First-principles data

formula, space group, system, theory, "N_v*K* for electrons (n = 10²⁰ cm⁻³, T = 300 K)", n-type power factor anisotropy at room temperature (best-axis peak over worst-axis value at the same doping), complexity factor N_v*K* at a hole doping level of 10²⁰ cm⁻³ and T = 300 K, "best-to-worst-axis S²σ ratio at room temperature, at the hole concentration that maximizes the best-axis S²σ"
KAgAu2Se2, C2/m, "temperature: 300, doping: 20", r2SCAN, 1.1, 4.7, 1.1, 17.4
K2AuAlAs2, P42/m, "temperature: 300, doping: 20", r2SCAN, 4.0, 1.1, 1.2, 4.3